Calculated properties

## Ir(CH2CH)–acac bond cleavage in Ir(CH2CH)(acac)*, leaving Ir(CH2CH)* and acac*, on Ir(100), acac: acetylacetonate
r2SCAN+rVV10//rev-vdW-DF2 results
remark: this method puts whole depositions too far uphill
reaction energy E_rxn, non-interacting separate adsorbates: 0.07 eV

## amorphous silicon oxycarbide with 9% C and no H (modelled as Si42C10O64), reaction Si-O + CH3OH → Si-OCH3 + H-O of one molecule with one Si-O bond, at one 1.63 Å bond picked as typical, with the attacked Si bonded to 4 O, and the leaving O to 2 Si at an angle of 134° to the bond
r2SCAN+rVV10 results
remark: the glass is a bond-switching model
calculated HOMO–LUMO gap at Γ of the initial molecule-free cell: 5.45 eV
calculated Γ–Γ gap of the periodic cell at the reactant-complex geometry: 4.61 eV
calculated supercell bandgap at the Γ point in the transition state: 5.47 eV
calculated Γ–Γ gap of the periodic cell in the product configuration: 4.92 eV

## decomposition of AlCl3* to AlCl2* + Cl* over Al/Ni-terminated NiAl(110) in the presence of coadsorbed PF3 (3.2 nm⁻²), 0.94 nm² of surface per periodic cell
harmonic transition-state theory on RPBE//rev-vdW-DF2 results
remark: may be too fast, as any rise to the separated fragments isn't counted
log10 of the reactive sticking coefficient at 300 °C, neglecting site blocking by the layer: -9.8

## zircon-type HfSiO4, nearest-neighbor Ti_Hf–Va_O pair, charge +1, spin 1/2, about Cs symmetry, nucleus: Si with 4 O at 1.62 to 1.63 Å, 3.46 Å from the atom with the most spin
HSE06 results
∫(ρ↑ − ρ↓) dV over the atom's Voronoi cell: 0.002 electrons
s-projected spin magnetization within the atom's PAW sphere: 0.001 electrons
local p-channel spin population (PAW-sphere projection): 0.001 electrons

## Ga-on-Hf substitutional defect near the amorphous HfO2/amorphous In3GaZn2O8 heterointerface, 6-coordinated site (all O) in amorphous In3GaZn2O8, 0.1 Å away from interface 1
HSE06 results
remark: one site in one model; involves a charge at which the stack's own anions bond to each other; this method missed its lab check
U_eff (q = 0): -0.74 eV

## α-cristobalite SiO2(101) with 4.9 single silanols per nm², band of the bend of OH bonded to Si (mixed with the Si-O stretch of OH bonded to Si; motion of the slab's own bonds; one mode per cell) at the reacting site before the step O-MoCl3(OH)* + H2O → O-MoCl2(OH)2* + HCl (earlier: MoCl5 binds at O-H and loses Cl as HCl, then H2O replaces the grafted group's Cl with OH, releasing HCl), 1.6 nm² cell
PBEsol results
remark: such values missed their lab check in r2SCAN+rVV10
harmonic frequency: 988 cm⁻¹

## tetragonal GeO2, nearest-neighbor Ga_Ge–Va_O pair, charge 0, spin 1/2, about Cs symmetry, nucleus: Ge with 5 O at 1.79 to 1.85 Å, 3.63 Å from the atom with the most spin
DD-PBE0 on HSE06 geometries results
remark: this charge is never the stable one; the isotropic part lacks core polarization
isotropic ⁷³Ge hyperfine constant: -18.6 MHz
⁷³Ge axial hyperfine parameter b (defined by A∥ = a + 2b): -1.19 MHz

## SiHI2 adsorbed on Ru/Si-terminated CsCl-type RuSi(110) precovered with 2.1 tmm per nm², 0.97 nm² cell, tmm: trimethylenemethane
optB88-vdW//rev-vdW-DF2 results
remark: the same calculation in rev-vdW-DF2 missed its lab check on clean surfaces
reaction energy to form it from the gases HI, SiH4 and H2: -3.45 eV
ΔE_ads relative to the clean surface (positive = weaker adsorption): 0.00 eV

## gaseous Mo(PF3)5, name: pentakis(trifluorophosphine)molybdenum
binary-encounter-Bethe (BEB) theory on G0W0 levels//ωB97X-D3(BJ) results
remark: not checked against measurements
ionization rate constant Kiz for Maxwellian electrons at Te = 2 eV: 6.2e-16 m³/s
ionization rate constant Kiz for Maxwellian electrons at Te = 3 eV: 4.5e-15 m³/s
ionization rate constant Kiz for Maxwellian electrons at Te = 5 eV: 3e-14 m³/s
ionization rate constant Kiz for Maxwellian electrons at Te = 10 eV: 1.8e-13 m³/s

## gas-phase reaction Sc(iPr)Cl2 + e⁻ → ScCl2⁺ + iPr• + 2 e⁻
CCSD(T)//ωB97X-D3(BJ) results
remark: not checked against measurements
Eth (thermochemical, 0 K): 10.01 eV

## Zn4SeS3 in P-43m, no. 215, Rh_Zn defect, alloy with ordered site occupancies
HSE06 results
zero-phonon line (ZPL) for hole capture at q = -1: 2.14 eV
lattice reorganization energy λ (h⁺ capture, initial q = -1): 0.43 eV
mean phonon energy ħω for hole capture at q = -1: 23 meV
Huang–Rhys factor (lower bound) for hole capture in the -1 charge state: 19.1
classical barrier ΔEb for non-radiative hole capture in the -1 charge state: 1.70 eV
Eem (radiative h⁺ capture, initial charge -1): 1.71 eV

## amorphous indium gallium zinc oxide with an atomic ratio of In:Ga:Zn = 2:1:2, O atom (neighbours Ga at 1.96 Å (which has 3 O), Ga at 2.06 Å (5 O), In at 2.16 Å (5 O), Zn at 2.16 Å (5 O); 4.1 Å from the defect) at an O vacancy holding one H (charge 0; as H on metal; the missing O was bonded to 2 Ga and 1 Zn; nearest metals Ga at 1.7 Å, Zn at 1.9 Å, Ga at 2.3 Å, Zn at 3.0 Å and In at 3.4 Å)
HSE06 on r2SCAN geometries results
remark: a learned potential made the glass; it may ionize in a larger cell; this form is never the stable one in HSE06
s-projected atomic spin population (PAW sphere): 0.009 electrons
l = 1 projected spin population in the atom's PAW augmentation sphere: 0.044 electrons